Simulation summary

cesium bifluoride, thin (100)-oriented layer, approximately 9 Å thick, indexed in the unit cell of the ordered structure by hybrid DFT (HSE06) -> CBM depth below vacuum 0.95 eV
hexagonal Si$_3$As$_3$N [P6$_3$/m], (0001)-oriented surface, film 5.7 angstroms in thickness by HSE06@PBE -> CBM depth below vacuum 4.15 eV
GaAlO3 [Cc], (010) surface, 11.2 Å film by DFT (r2SCAN) -> E$_{surf}$ 1.19 J m-2
orthorhombic NiCoSi$_2$ [Pmc2$_1$], (010)-oriented surface, film 11.5 angstroms in thickness by SevenNet-0 (machine-learned potential) -> E$_{surf}$ 2.74 J m-2
hexagonal ordered Hf$_{0.2}$Zr$_{0.8}$ [P-6m2], neutral antisite zirconium on the hafnium sublattice (Zr$_{Hf}$), 40-atom cell, Hf-rich growth conditions by LAK (remark: doubtful: it includes the strain energy of another functional's geometry) -> energy of formation 0.03 eV
WTaS$_4$, neutral antisite tungsten on the tantalum sublattice (W$_{Ta}$) in a sheet, periodic cell with 36 atoms by DFT (LDA) -> N(E) within ~0.4 eV of E$_F$ 0.363 states/eV per atom
CaBi2 [Cmcm], (001) surface, 6.8 Å film by DFT (PBEsol) -> E$_{surf}$ 0.71 J m-2
YScN2, (100) film, about 8 Å thick ({110} on the underlying cubic axes), with Ga for the outermost Y by DFT (PBE) -> E$_{vac}$ − E$_{VBM}$ 4.56 eV
rhombohedral ordered W$_{0.5}$Mo$_{0.5}$S$_{1.5}$Se$_{0.5}$ [R3m], at a (0001) biaxial strain of -1.5%, indices referred to the ordered structure's axes by hybrid DFT (HSE06) -> computed width of the largest electronic gap close to E$_F$ 1.433 eV, computed E$_{LUMO}$ − E$_{HOMO}$ 1.433 eV
wurtzite gallium phosphide [P6$_3$mc], mercury-for-gallium substitution (Hg$_{Ga}$), site fraction 1/18 by PET-MAD-S 1.6 (machine-learned potential) -> energy of substitution 1.79 eV
orthorhombic PtGeSe [Pca2$_1$], (100)-oriented surface, film 12.0 angstroms in thickness by DFT (PBEsol) -> E$_{surf}$ 1.19 J m-2
Bi2O2S [I4/mmm], (101) surface, 10.9 Å film by HSE06+D3(BJ) -> E$_{vac}$ − E$_{VBM}$ 5.24 eV